With DFT (r2SCAN), we obtain for a neutral Zr vacancy in ZrRhNiIn in F-43m (32-atom cell, from the pure elements) (remark: doubtful) an E_form of 3.4 eV. Calculations on the (010) face of monoclinic FrCuAs in No. 12 (6.2 Å thick) with hybrid DFT (HSE06) (remark: doubtful: it includes the strain energy of another functional's geometry) yield a surface energy per unit area of 0.4 J/m2. Calculations on monoclinic Ba2SrAu3O6 in No. 12 with r2SCAN+D3(BJ)-ATM yield a volume of 22 A^3/atom. With DFT (LDA), we obtain for tetragonal Hf3TaMn4 in No. 123 a mean density of states in a window of roughly ±0.2 eV centred on E_F of 1.006 states/eV per atom and a highest spin moment of any atom of 0.002 Bohr magnetons.